{"formula": "clean (001) surface of monoclinic ZrO2", "case": "ordered monolayer of the carboxylic acid C5H10O2 (R-COOH → RCOO* + H*, R = butyl, H* on a surface anion), packing density 2.48 molecules/nm², 2 per supercell", "xc": "rev-vdW-DF2", "remark": "this kind of calculation missed its lab check; such tilts were far too large; includes a rearrangement of the surface", "average tilt of the tails away from the perpendicular to the surface [°]": 63.5}
{"formula": "bare rutile SnO2(110)", "case": "ordered monolayer of the carboxylic acid C9H18O2 (R-COOH → RCOO* + H*, R = octyl, H* on a surface anion), 3.11 molecules per nm², 2 per cell", "xc": "rev-vdW-DF2", "remark": "this kind of calculation missed its lab check; sensitive to the slab's thickness; such tilts were far too large", "average tilt of the tails away from the perpendicular to the surface [°]": 56}
{"formula": "uncovered (10-10) surface of hexagonal wurtzite-type ZnO", "case": "ordered monolayer of the thiol C6H5F9S (R-SH → RS* + H*, R = 1H,1H,2H,2H-perfluorohexyl, H* on a surface anion), packing density 2.39 molecules/nm², 2 per supercell", "xc": "rev-vdW-DF2", "remark": "this kind of calculation missed its lab check; such tilts were far too large", "average tilt of the tails away from the perpendicular to the surface [°]": 62.5}
{"formula": "4H-SiC(0001) slab whose top Si atoms each carry one OH", "case": "ordered monolayer of the aminosilane C11H19NSi (O-H* + R-SiMe2(NMe2) → O-SiMe2R* + HNMe2, R = benzyl), packing density 3.05 molecules/nm², 2 per supercell", "xc": "rev-vdW-DF2", "remark": "this kind of calculation missed its lab check; on the hexagonally stacked one of this polytype's two terraces; such tilts were far too large", "average tilt of the tails away from the perpendicular to the surface [°]": 2.5}